{"formula": "hydroxylated monoclinic HfO2(-111), with 2.3 terminal OH, 2.3 bridging OH and 2.3 H2O per nm²", "case": "O atom (bonded to Ru; one of 2 alike) of intact adsorbed RuO4, coverage 0.76 per nm²", "xc": "r²SCAN on r²SCAN+rVV10 geometries", "remark": "a bond of the surface opens", "Bader effective charge of oxygen in the ground state [e]": -0.56, "CLS_max − CLS_min for O 1s over like atoms (initial state) [eV]": 0.07}